First-principles data

Formula  Space group  Functional  Calculated band gap [eV]
MgZrZn<sub>2</sub>  Fm-3m  GAM  0.00